Calculated properties

Q: What does transition-state theory on HSE06-D3(BJ)//r2SCAN+rVV10 with a CCSD(T) cluster correction give for the reaction O-SiH2(NEt2)* + N2H4 → O-SiH2(NHNH2)* + HNEt2 (co-reactant's ligand exchange; following O-H* + SiH2(NEt2)2 → O-SiH2(NEt2)* + HNEt2; the grafted Si is bonded to one O of the surface) on α-cristobalite SiO2(101) with 4.9 single silanols per nm² (1.63 nm² cell) (remark: r2SCAN+rVV10 missed its lab check on barriers; a higher saddle may lie on the way; the products lie above the transition state)?
A: The common logarithm of the rate coefficient in s⁻¹ for reaction from the adsorbed state at T = 300 °C is 3.7 and the common logarithm of the rate coefficient in s⁻¹ for reaction from the adsorbed state at T = 400 °C is 4.8.